Calculated properties

yttrium scandium oxide (YScO₂) in R3̄m, neutral antisite Y on the Sc sublattice (Y_Sc), supercell of 28 atoms / DFT-PBEsol / computed E_LUMO − E_HOMO: 0.000 eV
intermetallic ScRhZn₄ in F4̄3m, neutral interstitial B (Bᵢ), supercell of 24 atoms / DFT (LDA) / computed E_LUMO − E_HOMO: 0.000 eV
cesium hexabromouranate(IV) (Cs₂UBr₆) in Fm3̄m, Ta dopant on a U site (Ta_U), substitution level 1/4 / hybrid DFT (HSE06) / computed E_LUMO − E_HOMO: 1.484 eV / cell spin magnetic moment: 7 Bohr magnetons / largest atomic spin magnetic moment: 2.077 Bohr magnetons
In₂Ga₃P₃S₃ in Pm, neutral P vacancy (V_P) (next to 4 Ga), supercell of 33 atoms / DD-RSH-CAM / computed E_LUMO − E_HOMO: 0.000 eV
InGa2AlSe4 in P3m1, Pb substituting for Al (next to 1 In and 3 Se), 1 in 6 / DD-r2SCANH / computed E_LUMO − E_HOMO: 0.628 eV / cell spin magnetic moment: 1 Bohr magnetons / largest atomic spin magnetic moment: 0.120 Bohr magnetons
wurtzite gallium(III) phosphide, Ta dopant on a Ga site (Ta_Ga), substitution level 1/18 / WC / computed E_LUMO − E_HOMO: 0.090 eV
VB₂F₈ in C2/m, neutral F interstitial (Fᵢ), supercell of 33 atoms / HISS / computed E_LUMO − E_HOMO: 3.556 eV / cell spin magnetic moment: 8 Bohr magnetons / largest atomic spin magnetic moment: 2.477 Bohr magnetons
hafnium zirconium titanium selenide (Hf₂Zr₂TiSe₁₀) in P3m1, neutral interstitial O (Oᵢ), supercell of 45 atoms / vdW-DF-C09 / computed E_LUMO − E_HOMO: 0.069 eV
MgAg₂GeTe₄ in I4̄2m / HISS / computed E_LUMO − E_HOMO: 1.076 eV
As2SSe2 in R-3m, neutral As-on-S antisite, 35-atom cell / r2SCAN+D4 / computed E_LUMO − E_HOMO: 0.000 eV
Mg2FeTaO6 in R3, neutral Ta vacancy, 40-atom cell / M08-SO (remark: not the ground state) / computed E_LUMO − E_HOMO: 2.214 eV / cell spin magnetic moment: 15 Bohr magnetons / largest atomic spin magnetic moment: 4.372 Bohr magnetons
Ge8SSe6Te in P1, Ag substituting for Ge (site 4 of 8), 1 in 24 / DFT (LDA) / computed E_LUMO − E_HOMO: 0.000 eV